Computed values

NbRh2Al3 in P4/mmm, tetragonal by r²SCAN -> average DOS within approximately ±0.2 eV of the Fermi level 0.361 states/eV per atom
HfRhNiCu in Pmmm by HSE -> average DOS within approximately ±0.2 eV of the Fermi level 0.231 states/eV per atom, Fermi velocity averaged over the Fermi surface 3.460 10⁵ m/s
CaScPt2Al in I-4m2 by rev-vdW-DF2 -> average DOS within approximately ±0.2 eV of the Fermi level 0.545 states/eV per atom
Ti3TaAl2N2 in P3m1, trigonal by LDA -> average DOS within approximately ±0.2 eV of the Fermi level 0.444 states/eV per atom